Simulation summary

GGA-PBEsol run on SnMgSSe, nanosheet, +2.25% in-plane biaxial strain (remark: without LO-TO splitting) finished: highest zone-center phonon = 403 cm⁻¹
PET-OMAD-S+D3(BJ) (machine-learned potential) run on C₁₀H₁₀Cl₂HgN₆O₂ (space group P-1), at a pressure of 1.5 GPa (remark: without LO-TO splitting) finished: highest zone-center phonon = 3330 cm⁻¹
r2SCAN meta-GGA run on BeZnSeTe (space group Pmm2), ε_biax = -1% in the (010) plane (remark: without LO-TO splitting) finished: highest zone-center phonon = 489 cm⁻¹
MACE-MPA-0 (machine-learned potential) run on Al₃Ga₄N₄As₃ (space group Imm2) (remark: doubtful: it relaxed to a cell whose proportions differ from the given one's by over 8%; without LO-TO splitting) finished: highest zone-center phonon = 575 cm⁻¹
MACE-MPA-0 (machine-learned potential) run on NbIrSi (space group Imma) (remark: without LO-TO splitting) finished: highest zone-center phonon = 377 cm⁻¹
GGA-PBEsol run on Pt₃Ag₂Cu₂ (space group C2/m) (remark: without LO-TO splitting) finished: highest zone-center phonon = 200 cm⁻¹
PET-OMat-S (machine-learned potential) run on FeCuBi₂O₆ (space group R3) (remark: not the ground state; without LO-TO splitting) finished: highest zone-center phonon = 555 cm⁻¹
MACE-MPA-0 (machine-learned potential) run on Cu₄In₃ (space group I4/mmm) (remark: without LO-TO splitting) finished: highest zone-center phonon = 165 cm⁻¹